{"compound": "monoclinic PNBrCl", "space_group": "#8", "system": "m/n superlattice, m = 2, n = 2", "method": "r2SCAN+D3(BJ)", "ΔE_f [eV/atom]": -0.68}